First-principles data

DFT (r2SCAN) run on BaSi4O9 (P-6c2) finished: magnetic moment per atom = 0.00 μ_B/atom
DFT (r2SCAN) run on BaPtP (P2_1/c) finished: magnetic moment per atom = 0.00 μ_B/atom
DFT (r2SCAN) run on NaMoO2(PO4) (Fddd) finished: magnetic moment per atom = 0.00 μ_B/atom
r²SCAN+rVV10 run on InTeBr (P2_1/c) finished: magnetic moment per atom = 0.00 μ_B/atom
r²SCAN+rVV10 run on rhombohedral BS finished: magnetic moment per atom = 0.00 μ_B/atom
r²SCAN+rVV10 run on K2ZnTe2 (Ibam) finished: magnetic moment per atom = 0.00 μ_B/atom
DFT (PBE) run on Sc2Ru (I4/mmm) finished: magnetic moment per atom = 0.00 μ_B/atom
DFT (r2SCAN) run on Ba3Al2Si2 (Immm) finished: magnetic moment per atom = 0.00 μ_B/atom
DFT (r2SCAN) run on Mg2Ni2Al (I4/mmm) finished: magnetic moment per atom = 0.00 μ_B/atom
DFT (r2SCAN) run on Na2BeO2 (P2_1/c) finished: magnetic moment per atom = 0.00 μ_B/atom
DFT (r2SCAN) run on Gd2RuPd (P4/mmm) finished: magnetic moment per atom = 3.52 μ_B/atom
DFT (r2SCAN) run on PrCo2Ge2 (I4/mmm) (remark: 4f moments left out) finished: magnetic moment per atom = 0.00 μ_B/atom